First-principles data

compound, symmetry, system, observed, functional, remark, result
monoclinic Ag₂SrO₂, No. 15, -, -, PBEsol, doubtful, cell volume per atom 16.6 A^3/atom
Hg2SnSiP4, I-4, -, -, vdW-DF-C09, without LO-TO splitting, highest-frequency Γ mode without LO–TO splitting 449 cm⁻¹
tetragonal germanium disulfide (GeS₂), No. 122, -, GeS2 (phase not stated): band gap 3.4 eV, HISS, -, computed VBM–CBM gap 4.34 eV
ScRh5, Cmmm, -, -, HSEsol, -, cell volume per atom 14.0 A^3/atom
orthorhombic NbW₃Si₈, No. 47, -, -, LDA, -, D(E) averaged from about 0.4 eV below to about 0.4 eV above E_F 0.223 states/eV per atom
BaAu3Si, R3m, -, -, HSE06, -, D(E) averaged from about 0.2 eV below to about 0.2 eV above E_F 0.271 states/eV per atom
cubic Ca₆AlPbO₂, No. 225, -, -, SG4, -, cell volume per atom 22.2 A^3/atom
orthorhombic CaNiPd, No. 74, -, -, PBEsol, -, formation enthalpy -0.44 eV/atom
trigonal Y₂ZrN₃, No. 164, -, -, LDA, -, D(E) averaged from about 0.2 eV below to about 0.2 eV above E_F 0.187 states/eV per atom
moncheite (platinum ditelluride), -, -, -, r2SCAN+SOC, -, D(E) averaged from about 0.2 eV below to about 0.2 eV above E_F 0.437 states/eV per atom
SrPd2P2, I4/mmm, -, -, SOGGA, -, formation enthalpy -0.90 eV/atom
cubic Cu₂Sn, No. 225, -, -, LDA, -, cell volume per atom 17.0 A^3/atom
tetragonal SrCa₂NP, No. 123, -, -, DD-r2SCANH, -, computed minimum direct band gap 1.456 eV
monoclinic Sr₂MgPbTe₄, No. 10, -, -, r2SCAN, -, theoretical density 5.553 g cm⁻³; average nearest-neighbor distance 3.178 angstrom; unit cell dimension a 7.947 angstrom; b 4.587 angstrom; c lattice constant 7.975 angstrom; interaxial angle β in the conventional cell 109.4 deg
Zn2ZrTiO6, R3, -, -, SevenNet-l3i5+D3(BJ) (machine-learned potential), -, stiffness matrix element C44 60.67 GPa; Poisson's ratio from the Hill-averaged bulk and shear moduli 0.346; longitudinal sound speed in the polycrystalline material 6.980 km/s; polycrystalline transverse sound velocity 3.390 km/s; elastic-constant Debye temperature T_D 508.1 K
trigonal TaWSe₂Te₂, No. 156, +1% isotropic strain within the (0001) plane, -, HSE06, -, computed VBM–CBM gap 0.00 eV